Calculated properties

| compound | space group | system | theory | remark | result |
|---|---|---|---|---|---|
| GdAg3B | Pm-3m | - | MACE-MPA-0 (machine-learned potential) | - | frequency of the lowest Γ-point optical mode (negative values denote imaginary frequencies) -63.57 cm⁻¹ |
| PdFe2 | Immm | - | PET-OMat-S (machine-learned potential) | doubtful: it relaxed to a cell whose proportions differ from the given one's by over 8% | VRH shear modulus G 39.84 GPa; modulus of elasticity (Hill average) 111.0 GPa; VRH Poisson's ratio 0.393; longitudinal sound velocity vl (polycrystalline) 5.003 km s⁻¹; transverse wave speed cT in a polycrystalline solid 2.098 km s⁻¹; elastic-constant Debye temperature TD 297.9 K |
| Ni4B3 | C2/c | -1.5% biaxial strain in the (100) plane | DFT (PBE) | - | electronic density of states near the Fermi level (within about 0.4 eV) 0.449 states/eV per atom; strain energy 4.299 meV per atom; mean in-plane normal stress in the tension-positive convention -5.518 GPa |
| CdGeO2Br2 | Pmm2 | at 3 GPa | r2SCAN+rVV10 | - | calculated Eg 0.4 eV |